Computed values

When Cd on Si's site in diamond cubic Si in Fd-3m (charge +1, spin 3/2, about Td symmetry, nucleus: Si with 4 Si at 2.35 to 2.36 Å, 5.97 Å from the atom with the most spin, mean of 12 alike) is calculated with HSE06 (remark: the isotropic part lacks core polarization), the isotropic part of the ²⁹Si hyperfine tensor is -4.43 MHz and the A_dip(²⁹Si) (A∥ = A_iso + 2A_dip) is -1.74 MHz.